Computed values

crystal; space group; theory; result; experiment
monoclinic Hf₂TeO₆; P2₁/c; DFT-r2SCAN; "ρ_calc 8.56 g/cc; E_hull (compound itself excluded from the hull) 34 meV atom⁻¹; crystal binding energy relative to isolated atoms 6.43 eV per atom"; -
LaRh4Sb12; Im-3; DFT-r2SCAN; "ρ_calc 8.06 g/cc; E_hull (compound itself excluded from the hull) 86 meV atom⁻¹; crystal binding energy relative to isolated atoms 3.80 eV per atom; density of states at the Fermi energy 0.71 per eV per atom"; -
AuInPb; F-43m; DFT-r2SCAN; "ρ_calc 10.97 g/cc; E_hull (compound itself excluded from the hull) 41 meV atom⁻¹; crystal binding energy relative to isolated atoms 3.04 eV per atom; density of states at the Fermi energy 0.38 per eV per atom"; -
tetragonal manganese monosulfide; I4/mmm; DFT-r2SCAN; "ρ_calc 2.63 g/cc; crystal binding energy relative to isolated atoms 4.09 eV per atom"; MnS (Fm-3m): density = 4 g/cm³ (green form), cohesive energy = 773 kJ/mol (heats of formation)
tetragonal Li₂SrI₄; I4̄2m; r2SCAN+rVV10; "ρ_calc 4.25 g/cc; crystal binding energy relative to isolated atoms 3.09 eV per atom"; -
hexagonal YPt₃Ga₂; P6/mmm; DFT-r2SCAN; "ρ_calc 12.83 g/cc; crystal binding energy relative to isolated atoms 5.44 eV per atom; density of states at the Fermi energy 0.29 per eV per atom"; -
YCo3P2; P6/mmm; DFT-r2SCAN; "ρ_calc 6.92 g/cc; crystal binding energy relative to isolated atoms 4.91 eV per atom; density of states at the Fermi energy 0.34 per eV per atom"; -
SrMg2N2; P-3m1; r2SCAN+rVV10; "ρ_calc 3.83 g/cc; E_hull (compound itself excluded from the hull) -42 meV atom⁻¹; crystal binding energy relative to isolated atoms 3.96 eV per atom"; -